Relaxed structures from a DFT study of Al on Hf's site next to Nb on Hf's site in HfO2 (P21/c)

They can include metastable forms, forms that only their symmetry keeps from distorting, and reference structures, such as a clean host or a free molecule. Many lattices were held, and may come from another functional. Learned potentials proposed many of the starting structures, and made any amorphous part.

A supercell with the defect (1 Al, 46 Hf, 1 Nb and 96 O atoms, charge -1, net moment 1 μB), relaxed in HSE06:
144
Lattice="-4.2489 10.3633 -5.2169 4.2489 10.3633 5.2169 11.0918 -5.1816 -5.2374" pbc="T T T"
Al 7.878 5.301 -8.738
O 6.268 6.435 -8.052
O 6.714 3.861 -7.726
O 6.648 9.004 -7.725
O 8.496 0.899 -7.063
O 8.495 6.017 -7.062
O 3.396 6.078 -7.055
O 8.492 11.242 -7.046
Hf 5.129 4.979 -6.796
Hf 5.088 10.134 -6.759
Hf 7.332 7.519 -6.37
Hf 7.316 2.379 -6.32
Hf 2.192 7.548 -6.301
O 8.953 -1.639 -6.006
O 3.92 3.483 -6.03
O 9.034 3.457 -6.007
O -1.197 8.646 -6.015
O 9.029 8.635 -6.045
O 3.896 8.654 -6.01
O 10.619 -3.775 -5.557
O 5.75 1.26 -5.351
O 10.857 6.443 -5.353
O 5.752 6.452 -5.385
O 5.76 11.636 -5.354
O 10.863 11.66 -5.356
O 10.853 1.256 -5.35
O 0.627 6.432 -5.337
O 0.612 11.603 -5.338
O 6.224 3.933 -5.113
O 1.105 9.1 -5.1
O 6.217 9.117 -5.121
O 8.055 6.887 -4.452
O 8.06 1.706 -4.429
O 2.945 6.878 -4.425
O -2.311 11.939 -4.41
O 2.939 12.069 -4.434
O 8.083 12.104 -4.441
Hf 9.795 -2.431 -4.165
Hf 4.657 2.807 -4.156
Hf 4.662 7.991 -4.151
Hf 9.761 7.989 -4.158
Hf 9.771 2.803 -4.141
Hf -0.484 8.011 -4.122
Hf -0.584 13.091 -4.145
Hf 4.649 13.175 -4.149
Hf 9.837 13.248 -4.145
Hf 6.892 0.202 -3.7
Hf 11.973 0.206 -3.715
Hf 1.75 5.391 -3.691
Hf 6.876 5.401 -3.708
Hf 11.996 5.407 -3.703
Hf 1.756 10.576 -3.701
Hf 6.893 10.602 -3.728
Hf 11.984 10.594 -3.708
Hf 6.875 15.768 -3.7
O 8.589 -0.896 -3.4
O 3.456 4.278 -3.393
O 8.586 4.299 -3.412
O -1.668 9.468 -3.377
O 3.469 9.477 -3.41
O 8.59 9.492 -3.431
O 3.455 14.664 -3.411
O 8.58 14.662 -3.411
O 5.315 11.699 -2.753
O 5.315 1.328 -2.738
O 10.432 1.327 -2.735
O 0.196 6.517 -2.726
O 5.306 6.504 -2.744
O 10.417 6.515 -2.746
O 0.187 11.68 -2.73
O 10.428 11.716 -2.74
O 5.305 16.874 -2.73
O 5.782 -1.345 -2.501
O 0.643 3.823 -2.495
O 5.775 3.843 -2.495
O 10.906 3.848 -2.501
O 0.672 9.026 -2.491
O 5.783 9.026 -2.508
O 10.889 9.037 -2.511
O 0.647 14.202 -2.493
O 5.772 14.218 -2.504
O 2.522 0.87 -1.854
O 12.737 6.09 -1.854
O 7.621 0.875 -1.816
O 2.494 6.039 -1.802
O 7.623 6.061 -1.833
O 2.508 11.245 -1.826
O 7.622 11.245 -1.839
O 2.485 16.437 -1.821
Hf 4.217 -0.223 -1.542
Hf 4.186 4.916 -1.51
Hf -0.9 4.95 -1.518
Hf 9.335 4.964 -1.539
Hf -0.893 10.134 -1.521
Hf 4.223 10.144 -1.541
Hf 9.331 10.151 -1.542
Hf -0.888 15.332 -1.524
Hf 4.201 15.338 -1.534
Hf 1.257 2.272 -1.074
Hf 6.427 2.369 -1.085
Hf 11.591 2.383 -1.086
Hf 6.43 7.542 -1.097
Hf 1.323 7.55 -1.081
Hf 11.559 7.566 -1.095
Hf 1.321 12.738 -1.095
Hf 6.454 12.748 -1.106
Hf 1.325 17.958 -1.075
O 2.98 3.419 -0.775
O 8.141 3.476 -0.802
O 13.332 3.493 -0.811
O 8.141 8.648 -0.817
O 3.034 8.653 -0.793
O 3.03 13.838 -0.806
O 4.889 11.621 -0.155
O 4.864 6.417 -0.127
O 9.977 6.437 -0.132
O 0.228 3.93 0.119
O 5.298 3.889 0.118
O 10.468 3.93 0.103
O 0.251 9.102 0.129
O 5.345 9.094 0.109
O 10.442 9.109 0.104
O 0.23 14.307 0.116
O 5.35 14.286 0.106
O 0.267 19.637 0.182
O 2.067 6.894 0.804
O 7.175 6.877 0.779
O 12.276 6.902 0.78
O 2.075 12.077 0.779
O 7.203 12.067 0.76
O 2.07 17.266 0.79
Hf 3.777 7.993 1.09
Hf 8.891 7.978 1.064
Hf 3.787 13.172 1.074
Hf 5.977 5.378 1.516
Hf 6.015 10.58 1.5
O 2.581 4.277 1.821
O 2.628 9.506 1.832
O 7.718 9.465 1.799
O 2.596 14.663 1.809
O 4.462 11.675 2.422
O 4.43 6.515 2.485
O 4.905 9.039 2.729
Nb 3.366 10.181 3.703
